## orthorhombic Al2SiO4(OH)2 in Pnma, orthorhombic
revPBE+D3 results
enthalpy of formation: -2.35 eV/atom

## LiBaB9O15 in R-3c
MS2 results
enthalpy of formation: -2.58 eV/atom